First-principles data

DFT (PBEsol) gives La3Pt3InGaSn (space group Pm) (-4.5% biaxial strain in the (100) plane) a near-Fermi-level density of states (DOS, window half-width ≈ 0.2 eV) of 0.543 states/eV per atom, a ΔE vs. the undeformed cell of 51.55 meV atom⁻¹ and a mean in-plane normal stress in the tension-positive convention of -8.547 GPa.
PET-MAD-S 1.6 (machine-learned potential) gives zirconium indium bismuth arsenide (Zr12In2BiAs) (space group Fm-3) an aggregate compressional wave velocity VP of 4.632 km s⁻¹, a S-wave velocity of the polycrystalline material of 2.613 km s⁻¹ and a Debye temperature from elastic wave velocities of 307.9 K.
DFT-LDA gives BeMg2Se2Te (space group P3m1) a conduction-band effective mass of 0.19 mₑ.
r2SCAN+rVV10 predicts that the La-Ag-Au compound La2Ag3Au (space group Pmm2) has an E_f of -0.44 eV per atom.